DFT results

Compound & Case & Functional & Remark & ⁶⁹Ga isotropic hyperfine coupling [MHz] & Dipolar hyperfine coupling T(⁶⁹Ga) (A∥ = A$_{iso}$ + 2T) [MHz] \\
\hline
wurtzite GaN & (Si$_{Ga}$–V$_{Ga}$) defect complex, charge +1, spin 3/2, about C1 symmetry, nucleus: Ga with 4 N at 1.92 to 1.98 Å, 5.16 Å from the atom with the most spin & PBEsol on HSE06 geometries & a state with opposed spins is lower; the ground state is unsure; the isotropic part lacks core polarization & -31.7 & -0.63 \\